| Compound | Space group | System | Theory | Remark | Result |
|---|---|---|---|---|---|
| perovskite KMgF3 | Pm-3m | Li on Mg's site | r2SCAN with HSE06 band edges | further charges may be stable | zero-phonon line (ZPL) for electron capture at q = 0 7.01 eV; reorganization energy for electron capture by the q = 0 defect 1.84 eV; average phonon energy for electron capture in charge state 0 47 meV; S (Huang–Rhys, lower bound) for e⁻ capture at q = 0 39.5; classical ΔE_b for nonradiative electron capture at charge 0 3.61 eV; emission maximum assuming radiative electron capture by a center of charge 0 5.16 eV |
| FePSe | P21/c | (100) surface, outermost layer Se, subsurface Fe | DFT-r2SCAN | - | isotropic part of the surface stress tensor (positive for tension) 1.0 N/m |